First-principles data

r2SCAN gives K2Hg3IrO6 (space group C2/m) a calculated fundamental gap including spin–orbit effects of 0.11 eV.